r2SCAN+rVV10//rev-vdW-DF2 predicts that the reaction Rh(EtCp)(chd)(g) + 69/2 O3(g) → Rh(s) + 13 CO2(g) + 69/2 O2(g) + 17/2 H2O(g) (chd: 1,3-cyclohexadiene) (remark: this method missed its lab check, putting depositions too far uphill) has a reaction energy (electronic) of -133.14 eV, a reaction free energy at 200 °C with each gas at 1 bar of -146.83 eV, a reaction free energy at 300 °C with each gas at 1 bar of -149.81 eV and a reaction free energy at 400 °C with each gas at 1 bar of -152.71 eV.
optB88-vdW//rev-vdW-DF2 predicts that the reaction Co(tmeda)Cl2(g) + CH3CH2OH(g) → Co(s) + tmeda(g) + CH3CHO(g) + 2 HCl(g) (tmeda: tetramethylethylenediamine) (remark: this method missed its lab check, putting depositions too far uphill) has a reaction energy (electronic) of 1.73 eV, a reaction free energy at 200 °C with each gas at 1 bar of 0.04 eV, a reaction free energy at 300 °C with each gas at 1 bar of -0.24 eV and a reaction free energy at 400 °C with each gas at 1 bar of -0.52 eV.
optB88-vdW//rev-vdW-DF2 gives the reaction WH2Cp2(g) + 10 H2O2(g) → W(s) + 10 CO2(g) + 16 H2(g) (remark: this method missed its lab check, putting depositions too far uphill) a reaction energy (electronic) of -27.38 eV, a reaction free energy at 200 °C with each gas at 1 bar of -38.62 eV, a reaction free energy at 300 °C with each gas at 1 bar of -40.37 eV and a reaction free energy at 400 °C with each gas at 1 bar of -42.14 eV.
optB88-vdW//rev-vdW-DF2 gives the reaction Pt(MeCp)(CH3)3(g) + 3/8 CH3OH(g) → Pt(s) + cyclo[C(CH2)CHCHCHCH](g) + 3/2 C2H2(g) + 3/8 CO(g) + 17/4 H2(g) (remark: this method missed its lab check, putting depositions too far uphill) a reaction energy (electronic) of 5.22 eV, a reaction free energy at 200 °C with each gas at 1 bar of 0.72 eV, a reaction free energy at 300 °C with each gas at 1 bar of -0.01 eV and a reaction free energy at 400 °C with each gas at 1 bar of -0.76 eV.
optB88-vdW//rev-vdW-DF2 predicts that the reaction Ir(MeCp)(chd)(g) + 9/2 CH3OH(g) → Ir(s) + 6 C2H4(g) + 9/2 HCHO(g) (chd: 1,3-cyclohexadiene) (remark: this method missed its lab check, putting depositions too far uphill) has a reaction energy (electronic) of 5.32 eV, a reaction free energy at 200 °C with each gas at 1 bar of 0.61 eV, a reaction free energy at 300 °C with each gas at 1 bar of -0.22 eV and a reaction free energy at 400 °C with each gas at 1 bar of -1.04 eV.
optB88-vdW//rev-vdW-DF2 predicts that the reaction Ru(CH2CHCHCH2)(PhEt)(g) + 4 CH3OH(g) → Ru(s) + 6 C2H4(g) + 4 HCHO(g) (PhEt: ethylbenzene) (remark: this method missed its lab check, putting depositions too far uphill) has a reaction energy (electronic) of 5.32 eV, a reaction free energy at 200 °C with each gas at 1 bar of 0.71 eV, a reaction free energy at 300 °C with each gas at 1 bar of -0.11 eV and a reaction free energy at 400 °C with each gas at 1 bar of -0.91 eV.
rev-vdW-DF2 predicts that the reaction Ni(iPr-dad)2(g) + 38 O3(g) → Ni(s) + 12 CO2(g) + 4 HCN(g) + 38 O2(g) + 14 H2O(g) (iPr-dad: 1,4-diisopropyl-1,4-diazabutadiene) (remark: this method missed its lab check, putting depositions too far uphill) has a reaction energy (electronic) of -121.15 eV, a reaction free energy at 200 °C with each gas at 1 bar of -141.79 eV, a reaction free energy at 300 °C with each gas at 1 bar of -146.12 eV and a reaction free energy at 400 °C with each gas at 1 bar of -150.35 eV.
r2SCAN+rVV10//rev-vdW-DF2 gives the reaction Sc(Me-amd)Cp2(g) + SiH3Cl(g) → ScSi(s) + 5/2 CpH(g) + 3/2 HCN(g) + 9/4 H2(g) + 1/4 N2(g) + HCl(g) (Me-amd: N,N'-dimethylacetamidinate) (remark: this method missed its lab check, putting depositions too far uphill) a reaction energy (electronic) of 7.32 eV, a reaction free energy at 200 °C with each gas at 1 bar of 3.14 eV, a reaction free energy at 300 °C with each gas at 1 bar of 2.40 eV and a reaction free energy at 400 °C with each gas at 1 bar of 1.66 eV.